Computed values

We ran DFT (r2SCAN) on Hf(CN2)2 (hafnium carbodiimide) (space group Pbcn, #60) and found that its compression modulus is 57 GPa.

We ran DFT (r2SCAN) on Mg3CoRh2Sn3 (space group P-62m, #189) and found that its compression modulus is 103 GPa.

When La2CuP2O (space group C2/m, #12) is calculated with DFT (r2SCAN), the compression modulus is 92 GPa.

We ran DFT (r2SCAN) on ScTiNi2Sn2 (space group R3m) and found that its compression modulus is 118 GPa.

When Sc5NiPd4 (space group P4/mmm) is calculated with DFT (r2SCAN), the compression modulus is 120 GPa.

We ran DFT (r2SCAN) on Zr6AuSb2 (space group P-62m) and found that its compression modulus is 122 GPa.

We ran r2SCAN+rVV10 on Ca3LaTe4 (space group Cmmm, #65) and found that its compression modulus is 46 GPa.

We ran DFT (r2SCAN) on Sc5Ir4Au (space group P4/mmm, #123) and found that its compression modulus is 161 GPa.

We ran DFT (r2SCAN) on CaScNi2Ge2 (space group P-3m1, #164) and found that its compression modulus is 88 GPa.

When ZrMn6Ge6 (space group P6/mmm, #191) is calculated with DFT (r2SCAN), the compression modulus is 144 GPa.

We ran r2SCAN+U on MgFeSn2O6 (space group P1, #1) and found that its compression modulus is 162 GPa.

When Sc4RuRh2 (space group R-3m, #166) is calculated with DFT (r2SCAN), the compression modulus is 115 GPa.

When Cu4AlS4 (space group I-42m) is calculated with DFT (r2SCAN), the compression modulus is 80 GPa.

When Ti4Sb3 (space group I-43d, #220) is calculated with DFT (r2SCAN), the compression modulus is 109 GPa.

We ran DFT (r2SCAN) on Sr5NbN5 (space group Pbcm, #57) and found that its compression modulus is 78 GPa.

When CaRu2SiAs (space group I4mm, #107) is calculated with DFT (r2SCAN), the compression modulus is 120 GPa.